Calculated properties

[PET-OMAD-S (machine-learned potential)] LaAu4In3 (space group P4/mmm): lowest optical phonon frequency at Γ (imaginary shown as negative) = -51.37 cm-1
[HISS] Mn2B3 (space group P63/mmc): lowest optical phonon frequency at Γ (imaginary shown as negative) = 171.8 cm-1
[SevenNet-0 (machine-learned potential)] VIrCoSn (space group F-43m): lowest optical phonon frequency at Γ (imaginary shown as negative) = -35.07 cm-1
[PET-OMat-S+D3(BJ) (machine-learned potential)] W2Mo2S5Te3 (space group P3m1): lowest optical phonon frequency at Γ (imaginary shown as negative) = 19.23 cm-1
[PET-OMat-S (machine-learned potential)] Hg7Al (space group Fm-3m): lowest optical phonon frequency at Γ (imaginary shown as negative) = -39.92 cm-1
[PET-OMat-S (machine-learned potential)] Gd2Ni8PbGe (space group Immm): lowest optical phonon frequency at Γ (imaginary shown as negative) = 77.75 cm-1
[SevenNet-0+D3(BJ) (machine-learned potential)] Cs2CdS2 (space group Ibam): lowest optical phonon frequency at Γ (imaginary shown as negative) = 39.25 cm-1
[SevenNet-0 (machine-learned potential)] PdNiInBi (space group P4mm): lowest optical phonon frequency at Γ (imaginary shown as negative) = 31.41 cm-1
[hybrid DFT (HSE06)] La3RhTe2 (space group I4/mmm): lowest optical phonon frequency at Γ (imaginary shown as negative) = -34.90 cm-1
[DFT (r2SCAN)] PdHgIn4 (space group P4/mmm): lowest optical phonon frequency at Γ (imaginary shown as negative) = 52.14 cm-1
[DFT (PBEsol)] FePtNi14 (space group Amm2): lowest optical phonon frequency at Γ (imaginary shown as negative) = 94.40 cm-1
[PET-OMat-S (machine-learned potential)] PdAuSb4 (space group P4/mmm): lowest optical phonon frequency at Γ (imaginary shown as negative) = 59.35 cm-1
[DFT (PBEsol)] AuGaSe2 (space group R-3m): lowest optical phonon frequency at Γ (imaginary shown as negative) = 50.35 cm-1
[MACE-MPA-0 (machine-learned potential)] TiFeRhGe (space group F-43m): lowest optical phonon frequency at Γ (imaginary shown as negative) = 171.8 cm-1
[DFT (PBEsol)] ZrFePd2 (space group I4/mmm): lowest optical phonon frequency at Γ (imaginary shown as negative) = 131.5 cm-1
[DFT (PBEsol)] Ni2CuGa (space group P4/mmm): lowest optical phonon frequency at Γ (imaginary shown as negative) = 158.0 cm-1
[MACE-MPA-0 (machine-learned potential)] TiWMo2Si2Ge6 (space group Imm2): lowest optical phonon frequency at Γ (imaginary shown as negative) = 106.5 cm-1
[rev-vdW-DF2] MgSn3O4 (space group P4mm): lowest optical phonon frequency at Γ (imaginary shown as negative) = 34.54 cm-1
[PET-OMat-S (machine-learned potential)] NiPtF6 (space group P312): lowest optical phonon frequency at Γ (imaginary shown as negative) = 139.6 cm-1
[MACE-MPA-0+D3(BJ) (machine-learned potential)] C5H8NO3PS (space group P21/c), under 3 GPa (remark: doubtful: it relaxed to a cell whose proportions differ from the given one's by over 8%): lowest optical phonon frequency at Γ (imaginary shown as negative) = 62.98 cm-1
[DFT (r2SCAN)] Ti2FeIrCo2Al2 (space group P-4m2) (remark: doubtful): lowest optical phonon frequency at Γ (imaginary shown as negative) = 161.3 cm-1
[Stillinger-Weber (force field)] CdHgSSe (space group P3m1), -2.4% biaxial strain in the (0001) plane: lowest optical phonon frequency at Γ (imaginary shown as negative) = 67.91 cm-1
[DFT (PBEsol)] Sc2ZnSnN4 (space group Pm): lowest optical phonon frequency at Γ (imaginary shown as negative) = 99.55 cm-1
[MACE-MPA-0 (machine-learned potential)] Ba2SiO2S2 (space group P21/m): lowest optical phonon frequency at Γ (imaginary shown as negative) = 39.78 cm-1
[DFT (PBEsol)] Ca3In2As4 (space group C2/m): lowest optical phonon frequency at Γ (imaginary shown as negative) = 24.59 cm-1
[MACE-MPA-0 (machine-learned potential)] Sr2CaZr3O9 (space group Pm): lowest optical phonon frequency at Γ (imaginary shown as negative) = 48.54 cm-1
[CHGNet 0.3.0 (machine-learned potential)] AgZnVO4 (space group I-4): lowest optical phonon frequency at Γ (imaginary shown as negative) = 43.62 cm-1
[PET-OMat-S (machine-learned potential)] UAuAs2 (space group P4/nmm): lowest optical phonon frequency at Γ (imaginary shown as negative) = 40.60 cm-1
[HSE06+D3(BJ)] C6H4N2Se (space group P21/c), under 3 GPa: lowest optical phonon frequency at Γ (imaginary shown as negative) = 40.01 cm-1
[PET-OMat-S (machine-learned potential)] LaAuZnSb2 (space group P3m1): lowest optical phonon frequency at Γ (imaginary shown as negative) = 51.75 cm-1
[DFT (PBEsol)] MnIrCoSn (space group F-43m): lowest optical phonon frequency at Γ (imaginary shown as negative) = 167.4 cm-1
[SevenNet-0 (machine-learned potential)] LiOsCl6 (space group R-3): lowest optical phonon frequency at Γ (imaginary shown as negative) = 42.51 cm-1